Simulation summary

orthorhombic Na6AuCuO4 (Cmmm) by DFT-PBE → mean electron effective mass 1.05 electron masses
trigonal TaSi2 (P3112), H_i× center, supercell size: 27 atoms, chemical potential limit: Ta-rich by MACE-MPA-0 (machine-learned potential) → formation energy 0.92 eV
diamond cubic Si (Fd-3m), (001) surface, 10.9 Å film, hydrogen-capped by DFT-PBEsol → distance between the film's outermost nuclei other than H 9.456 Å, shortest distance between two atoms other than H 2.341 Å
NaBiZrTiO6 (Cm) by MACE-MPA-0 (machine-learned potential) → transverse speed of sound in a polycrystal 2.312 km/s, elastic Debye temperature 299.6 K
rhombohedral Sb (R-3m), (0001) surface, 14.7 Å film by DFT-PBEsol → mean distance to the nearest neighbour 2.924 Å, distance between the film's outermost nuclei 12.64 Å, shortest distance between two atoms 2.923 Å
tetragonal BaAg2As2 (I4/mmm), V_Ba× center, 25-atom supercell, elemental reference states by PET-OMAD-S (machine-learned potential) → formation energy 3.49 eV
WMo3Se2Te6 (P3m1), Sc substituting for W, 1 in 4 by rVV10 (remark: doubtful) → net spin moment of the cell 0.333 μB, largest spin moment on one atom 0.058 μB
ScCuS2 (P3m1), (11-20) surface, 7.4 Å film by DFT-PBEsol → surface energy 0.70 J/m²
bcc Ta, (111) slab, 7.6 Å thick by DFT-PBEsol → surface energy 3.04 J/m² [measured: Ta (bcc, Im-3m): mean surface energy = 2.9 J/m² (value for 0 K)]
hexagonal WMoS4 (P-6m2), vanadium dopant on a Mo site, doped with 25% vanadium by PBE+D3(BJ) → lattice constant a 3.157 Å, lattice constant c 11.94 Å, mean distance from the doped site to its 6 nearest neighbours 2.344 Å, change in volume per atom -1.144 %
trigonal PbSb4Te7 (P-3m1), Sb_Te× center (site 1 of 4), 36-atom supercell by DFT-PBEsol → calculated gap between filled and empty levels 0.000 eV
fcc Ir (Fm-3m), neutral Ir interstitial, 27-atom cell by DFT-r2SCAN → density of states within about 0.4 eV of the Fermi level 0.896 states/eV per atom
monoclinic Bi2Sb2As3Br3 (Cm), sheet, 1L nanosheet by DFT (LDA) (remark: doubtful) → electron affinity 5.43 eV
Pt3Au (Pm-3m) by DFT-PBEsol → formation energy 0.06 eV per atom
tetragonal CaCrF4 (I4/mcm) by BLYP → largest spin moment on one atom 3.035 μB
orthorhombic WTiO4 (Pmma), (100) slab, 7.9 Å thick by DFT-PBEsol → work function 4.52 eV